compound; symmetry; system; functional; electronic DOS in a window of about ±0.4 eV centered on the Fermi energy [states/eV per atom]
diamond-cubic Ge; -; -; GGA-PBEsol; 0.060
tetragonal GaNi₂La₂; P4/mbm, tetragonal; Co_{Ni}, substituted fraction x = 1/12; HSE; 0.541